When YZrFeAl3 [R3m] is calculated with r²SCAN, the calculated band gap is 0.0 eV. When Nb3Zn2In [P4/mmm] (on the lattice of Hf3Zn2In) is calculated with HSE (remark: without LO-TO splitting), the top zone-centre optical mode is 199 1/cm. We ran TASK on B7P2As3Sb2 [R3m] and found that its calculated band gap is 0.6 eV. We ran r²SCAN on WSe3 [Im-3, no. 204] and found that its lattice parameter along the a axis is 8.947 Å, its mass density is 7.804 g/cm3, its ⟨dNN⟩ is 2.482 Å and its average nearest-neighbor distance around W (CN = 6) is 2.482 Å. When ZrTiS4 [P-3m1, no. 164] ((0001)-plane biaxial strain: -2.25%, cell clamped out of plane) is calculated with r2SCAN+D3(BJ), the E_strain is 13.04 meV/atom and the mean in-plane stress (negative in compression) is -4.410 GPa. When Co4AlIn2Ge [Pmmm, no. 47] ((001) in-plane biaxial strain of +4.5%) is calculated with CHGNet 0.3.0 (machine-learned potential) (remark: without LO-TO splitting), the top zone-centre optical mode is 256 1/cm. When Ni3AgAu2In6 [R-3] is calculated with r²SCAN, the electronic DOS in a window of about ±0.4 eV centered on the Fermi energy is 0.440 states/eV per atom. We ran GGA-PBEsol on ZrGeO4 [I4_1/amd, no. 141] and found that its θD from the mean sound velocity is 581.4 K. When CuCd2InSe4 [Cm, no. 8] ((010) in-plane biaxial strain of +1%) is calculated with SevenNet-0 (machine-learned potential), the E_strain is 1.054 meV/atom and the mean in-plane stress (negative in compression) is 0.615 GPa. We ran HSE on Au3VSe4 [P-43m, no. 215] ((110) in-plane biaxial strain of +0.75%) (remark: without LO-TO splitting) and found that its top zone-centre optical mode is 299 1/cm. When TiAg2In4 [P4/mmm, no. 123] is calculated with PET-MAD-S 1.6 (machine-learned potential), the C44 is 25.86 GPa, the Poisson's ratio νH in the Hill approximation is 0.349, the longitudinal sound speed in the polycrystalline material is 3.594 km/s, the transverse acoustic velocity vT in polycrystalline form is 1.730 km/s and the θD from the mean sound velocity is 209.1 K. When La2NiO2 [I4/mmm, no. 139] is calculated with vdW-DF2, the mean atomic volume is 22 A^3/atom.